Crystal; Functional; Result
B for Si in plane 3 (site 2, with 4 Si as neighbours) at a contact of amorphous Ni0.50Si0.50 on Si, sample 1; r²SCAN; "volume added by the dopant -10.6 Å³; energy left once the dopant is taken out -0.00019 eV; volume change left once the dopant is taken out, in size 0.19 Å³"
Ga for Ge in plane 5 (site 5, with 3 Ge and 1 Si as neighbours) at a contact of amorphous Ti0.50(Si,Ge)0.50 on Si0.5Ge0.5, wide sample 3; a tunnelling model on r2SCAN (VASP, relaxed, force limit: 0.01); log10 of the contact resistivity in Ω cm² -9.26